First-principles data

At the r²SCAN level, orthorhombic Cu₅Zn₆ (Immm) shows a density of states within about 0.4 eV of the Fermi level of 0.276 states/eV per atom.
At the r2SCAN+D3(BJ)+SOC level, the (11-20) facet of rhombohedral Pd₂Te₃ (R-3) (t_film = 10.6 Å) shows a density of states within about 0.2 eV of the Fermi level of 0.463 states/eV per atom.
At the GGA-PBEsol level, the (010) facet of TiSi2-type RuAl₂ (t_film = 6.0 Å) shows a surface energy of 2.6 J/m².
According to DFT-LDA, the (110) surface of Hf3Au5 (P4/mmm) (4.9 Å film) has a work function of 4.3 eV.
At the optB88-vdW level, neutral interstitial H in tetragonal Mg₂Ir₅CoB₂ (P4/mbm) (40-atom cell, μi = μi(pure element)) (remark: doubtful: it includes the strain energy of another functional's geometry) shows a formation energy of 0.3 eV.
At the GGA-PBEsol level, substitutional N on the B site (site 2 of 2) in beta-MoB₂ (1 in every 16 substituted) shows a density of states within about 0.4 eV of the Fermi level of 0.346 states/eV per atom.
At the MACE-MPA-0+D3(BJ) (machine-learned potential) level, substitutional S on the O site (5-fold site) in monoclinic Ba₂LaNbO₆ (C2/m) (1 in every 24 substituted) shows a substitution energy of 2.9 eV.
At the HSE level, the (001) facet of tetragonal Ru₂CoAl₂ (I4/mmm) (t_film = 21.1 Å) shows a calculated band gap of 0.0 eV.
At the GGA-PBEsol level, neutral interstitial O in orthorhombic Mg₅Zn₂In (Fmmm) (32-atom cell, μi = μi(pure element)) shows a formation energy of -4.2 eV.
According to HISS, the (100) surface of TbAgTe2 (P-421m) (6.9 Å film) (remark: not the ground state) has a largest spin moment on one atom of 6.038 μB.
According to PBEsol+DMFT, a film with its surfaces parallel to the (001) planes of Co₂Ag₂Cu (slab thickness of about 11 Å, surface indexed in the ordered cell) has a largest lasting moment of a d shell in the paramagnet of 1.362 μB, a largest instantaneous moment of a d shell of 1.765 μB and a mass enhancement of the quasiparticles of 3.882.
At the GGA-PBEsol level, CoRh3As4S4 (R3) shows an onset of strong absorption (10 per μm) of 1.468 eV, a reflectance at 589 nm of 52.58 %, a refractive index at 589 nm of 5.369, an extinction coefficient at 589 nm of 2.173, a refractive index at 193 nm of 1.195 and an extinction coefficient at 193 nm of 2.035.
At the TM level, substitutional Cl on the P site in tetragonal SrScP (P4/nmm) (1 in every 8 substituted) (remark: doubtful: it includes the strain energy of another functional's geometry) shows a substitution energy of 0.6 eV.
According to HSE, Pt substituting for Cu in BeCu2I4 (I-42m) (1 in 10) has a calculated widest gap near the Fermi level of 2.005 eV, a calculated gap between filled and empty levels of 1.125 eV, a net spin moment of the cell of 1 μB and a largest spin moment on one atom of 0.654 μB.
At the vdW-DF-C09 level, the (10-10) surface of MnPdS2 (R-3m) (5.4 Å film) shows a work function of 5.5 eV.
According to HSE12, the (10-10) facet of trigonal BaLa₂Se₃ (P-3m1) (t_film = 11.3 Å) has a density of states within about 0.2 eV of the Fermi level of 0.346 states/eV per atom.